{"compound": "MoAl2", "space_group": "P4/mmm", "system": "neutral V_Mo center, +0.75% biaxial (001) strain, 48-atom supercell, Mo-rich conditions", "method": "DFT (PBE)", "E_f [eV]": 1.82}
{"compound": "NbS2", "space_group": "R-3m", "system": "sheet, 2 layers", "method": "DFT (PBEsol)", "work function [eV]": 5.41}
{"compound": "lonsdaleite (carbon)", "system": "(10-10) surface, H-terminated 10.8 Å slab", "method": "HSEsol", "ionisation energy [eV]": 3.60}
{"compound": "YSc3Al2N6", "space_group": "Pmm2", "method": "PET-OMat-S (machine-learned potential)", "volume [A^3/atom]": 11.2}
{"compound": "Si9C", "space_group": "R3m", "method": "DFT (PBEsol)", "average DOS within approximately ±0.4 eV of the Fermi level [states/eV per atom]": 0.084}
{"compound": "BeSiP2", "system": "(11-20) slab, ~11 Å thick, indexed on the ordered crystal's axes", "method": "DFT (PBEsol)", "ionisation energy [eV]": 5.27}
{"compound": "Rb3NaMg4F12", "space_group": "Im-3m", "method": "vdW-DF-cx", "remark": "doubtful", "hole eff. mass (directional harmonic avg.) [m₀]": 2.671}
{"compound": "GaSe", "space_group": "P-6m2", "system": "sheet, 1 layer", "method": "PBE+D3(BJ)", "EA [eV]": 3.80, "experiment": "GaSe (phase not stated): electron affinity 3.35 eV"}
{"compound": "spinel zinc indate", "space_group": "Fd-3m", "system": "neutral V_In center, 28-atom host supercell", "method": "DFT (PBEsol)", "M_tot per cell [μB]": 3, "maximum site-projected spin moment [μB]": 0.377}
{"compound": "AsP", "space_group": "R3m", "method": "DFT-LDA", "volume [A^3/atom]": 18.0}
{"compound": "LaCu2Ge2", "space_group": "I4/mmm", "system": "neutral V_Ge center, 25 atoms per supercell, pure elements as reference", "method": "WC", "remark": "doubtful: it includes the strain energy of another functional's geometry", "E_f [eV]": 2.28}
{"compound": "B2 CaHg", "system": "Ga_Hg center, 1/16 substitution", "method": "r2SCAN meta-GGA", "energy of substitution [eV]": 0.30}
{"compound": "Sc4In3N7", "space_group": "C2/m", "system": "C_N center (site 3 of 4), 1/14 substitution", "method": "DFT (PBE)", "energy of substitution [eV]": 3.38}
{"compound": "Sr2ZrSnO6", "space_group": "P4/mmm", "method": "WC", "computed bandgap energy [eV]": 2.49}
{"compound": "ordered InP0.6As0.4", "space_group": "Cm", "method": "PET-MAD-S 1.6 (machine-learned potential)", "formation energy [eV atom⁻¹]": -0.37}
{"compound": "indium metal (In)", "space_group": "R-3m", "method": "r2SCAN meta-GGA", "a [Å]": 3.536, "c-axis lattice parameter [Å]": 7.408}